Calculated properties

Compound	System	Method	Remark	Result
N$_{2}$ adsorbed on the Si-terminated (10$\bar{1}$1) surface of hexagonal MoSi$_{2}$	-	r2SCAN+rVV10//rev-vdW-DF2	the same calculation in rev-vdW-DF2 missed its lab check; the surface itself rearranges	adsorption energy (negative if bound) -0.19 eV; formation energy (against NH3(g) and H2(g)) 1.80 eV
CH$_{3}$ on C-precovered Mo(110) (12.5 C/nm²)	surface cell area 1.12 nm²	optB88-vdW//rev-vdW-DF2	the same calculation in rev-vdW-DF2 missed its lab check on clean surfaces; the surface itself rearranges; the layer rearranges into a lower form than its reference; an adsorbed state may be short-lived; may include a further rebuilding of the surface	adsorption energy (negative if bound) -2.80 eV; change in adsorption energy from the clean surface (positive if weaker) -0.22 eV
AlEt3 adsorbed on bare RuAl(110)	adsorbed as the whole molecule, 1.00 per square nanometre	vdW-DF2	the same calculation in r2SCAN+rVV10 missed its lab check; counts from the monomer, though the vapour can be largely dimers	adsorption energy (negative if bound) -1.10 eV
adsorbed NH$_{2}$ on an unsupported MoS$_{2}$ monolayer	adsorbed as the whole molecule, 0.72 per square nanometre	r2SCAN+rVV10	not checked against measurements	adsorption energy (negative if bound) -0.18 eV
atomic F adsorbed on hydroxylated β-Ga2O3(010), with 5.8 terminal OH and 5.8 bridging OH per nm²	coverage of 0.73 nm⁻²	r2SCAN+rVV10	not checked against measurements; a bond of the surface opens	adsorption energy (negative if bound) -2.30 eV; adsorption energy (against half a free F2 molecule) -1.44 eV
H$_{2}$S on clean Ru(0001)	adsorbed as the whole molecule, 0.99 per square nanometre	RPBE	the same calculation in r2SCAN+rVV10 missed its lab check; at best metastable, as a reacted form is lower in r2SCAN+rVV10	adsorption energy (negative if bound) -0.54 eV
H$_{2}$O adsorbed on an amorphous SiO$_{2}$ surface with 2.1 –OTMS and 2.1 OH per nm²	adsorbed as the whole molecule, 0.69 per square nanometre	CCSD(T)-corrected RPA+rSE//r2SCAN+rVV10	not checked against measurements; distant slab atoms move, so it may depend on the cell's size; one small patch, and a learned potential made the glass; the surface is metastable, as it has a lower form	adsorption energy (negative if bound) -0.56 eV
CH3 adsorbed on Al-terminated θ-CuAl2(001) precovered with 4.1 CH3 per nm²	surface cell area 1.46 nm²	RPBE//rev-vdW-DF2	the same calculation in rev-vdW-DF2 missed its lab check on clean surfaces; the surface itself rearranges	adsorption energy (negative if bound) -1.86 eV; change in adsorption energy from the clean surface (positive if weaker) 0.09 eV